First-principles data

With PBEsol, we obtain for PbSn4S5 (R-3m) (-1.2% uniaxial strain along [0001]) a length of lattice vector a of 4.100 Å, a cell parameter along the c axis of 49.41 Å, a D_calc of 5.835 g cm⁻³, a mean distance to the closest neighbouring atom of 2.875 Å, a shortest Sn–neighbor distance in the first coordination shell of 2.865 Å and a d_max from Sn to its first coordination shell of 2.874 Å. Experiment gives unstrained PbSn4S5 (montesite) a density of 5.66 g/cm³ (natural, massive; species status uncertain).
With LDA, we obtain for trigonal In8N3As4Bi (P3m1) a DOS within ~0.4 eV of EF of 0.185 states/eV per atom.
Calculations on trigonal W2Ir3Ru3 (P-3m1) (with the lattice vectors of Nb2Ir3Ru3) with PBEsol yield a second-order elastic constant C33 of 646.6 GPa, a second-order elastic constant C44 of 177.3 GPa, a Poisson's ratio (Voigt–Reuss–Hill average) of 0.240, an aggregate compressional wave velocity VP of 5.738 km s⁻¹, a polycrystalline shear wave velocity of 3.354 km s⁻¹ and a θD from elastic constants of 454.6 K.
Calculations on tetragonal Y3CoZn2 (P4/mmm) with MS-B86bl yield a heat of formation of -0.3 eV/atom.
Calculations on hexagonal ZrCr2AlC2 (P63/mmc) with PET-OMat-S (machine-learned potential) (remark: without LO-TO splitting) yield an ω_max(Γ) of 575 1/cm.
With r2SCAN, we obtain for monoclinic AlGaTeSSe (Pc) (strained +3.38% in shear between [100] and [010]) a mh* (harmonic average over directions) of 0.553 m_e, an E_strain of 2.671 meV atom⁻¹ and a shear stress of 0.879 GPa.
With r2SCAN, we obtain for Cd2SbPO6 (Cmcm) a D_calc of 5.432 g cm⁻³, a mean distance to the closest neighbouring atom of 1.828 Å, a length of lattice vector a of 8.588 Å, a length of lattice vector b of 12.54 Å, a cell parameter along the c axis of 5.379 Å and a mean distance between the cadmium site and the 5 closest atoms of 2.257 Å.
With r2SCAN, we obtain for Cd3Zn3S2Te4 (Pm) a mh* (harmonic average over directions) of 0.246 m_e.
With rVV10, we obtain for triclinic C12H12N2Te2 (P-1) (under uniaxial strain of -1.5% in the [001] direction) a mh* (harmonic average over directions) of 1.065 m_e, an E_strain of 0.098 meV atom⁻¹ and a uniaxial normal stress (compression negative) of -0.224 GPa.
Calculations on rhombohedral BiFeO3 (R-3c) with HSE06 yield a calculated E_gap of 2.1 eV.
With HSE06+D3(BJ), we obtain for trigonal TiW2S2Se4 (P3m1) a calculated E_gap of 0.0 eV.
Calculations on orthorhombic ThSeF2 (Pmmn) with PBEsol yield a static k value of 20.
Calculations on HfTi3MoS10 (P3m1) with rev-vdW-DF2 yield an atomic volume of 19 Å^3/atom.
With OFR2, we obtain for HfCo2NiSi5 (P3m1) a DOS within ~0.2 eV of EF of 0.378 states/eV per atom.
Calculations on trigonal SrCu2PbSb2 (P-3m1) with PBEsol yield an atomic volume of 25 Å^3/atom.
Calculations on Hf2CoIn (P4/mmm) (spins alternating (100) planes) with PBEsol yield a D_calc of 12.19 g cm⁻³ and a mean distance to the closest neighbouring atom of 2.769 Å.
With evGW0@PBEsol, we obtain for rhombohedral YSiO (R-3m) a calculated E_gap of 1.1 eV.
With evGW@r2SCAN, we obtain for CsHgSbCl6 (P312) a calculated Eg (direct) of 5.274 eV.
With SevenNet-l3i5 (machine-learned potential), we obtain for tetragonal RuRhCo2Al4 (I4/mmm) ((001) in-plane biaxial strain of +1.5%) an atomic volume of 13 Å^3/atom.
With rVV10, we obtain for orthorhombic CoC4N2H4I2 (Cmmm) a heat of formation of -0.2 eV/atom.
Calculations on orthorhombic AgIrCu2Al2 (Fmm2) (with the lattice vectors of RuIrCu2Al2) with r2SCAN yield a mean distance to the closest neighbouring atom of 2.441 Å and a mean distance between the silver site and the 13 closest atoms of 2.780 Å.
With PET-MAD-S 1.6 (machine-learned potential), we obtain for trigonal Hf3TiC2S2 (P-3m1) (P-3m1 ordered phase, 20% dissimilar pairs) an atomic volume of 14 Å^3/atom.
Calculations on monoclinic Sb7O5F11 (C2) (P = 2.5 GPa) with evGW0@r2SCAN yield a calculated Eg (direct) of 5.686 eV.
Calculations on tetragonal Ta5Mn4Rh (P4/mmm) with MACE-MPA-0 (machine-learned potential) yield a heat of formation of -0.3 eV/atom.